Calculated properties

r2SCAN+rVV10 run on short-circuited Mo(111)/Hf0.5Zr0.5O2(111)/Mo(111) capacitor with the film in the ferroelectric Pca2_1 phase, 6 cation layers thick, ordered alloy, bcc Mo strained to match the film, abrupt interfaces, single domain, polarization referenced to cubic fluorite (remark: not checked against measurements; the electrode is strained by up to 7.2%) finished: zero-field OOP polarization of the mid-film geometry (ref. cubic fluorite) = 36.4 μC/cm², dielectric displacement at the film centre = 37.4 μC/cm², out-of-plane strain εzz in the middle of the film (vs. bulk at the same in-plane lattice constants) = -0.1 %
r2SCAN+rVV10 run on (0001)-oriented wurtzite AlN between shorted (001)-oriented copper electrodes, film thickness 8 cation planes, face-centered cubic copper strained in-plane to match the film, atomically sharp interfaces, single-domain state (remark: not checked against measurements; the electrode is strained by up to 6.4%) finished: out-of-plane polarization change ΔPz from the layered hexagonal phase to the film-center structure at zero field = 132.8 μC/cm², dielectric displacement at the film centre = 130.7 μC/cm², out-of-plane strain εzz in the middle of the film (vs. bulk at the same in-plane lattice constants) = -0.2 %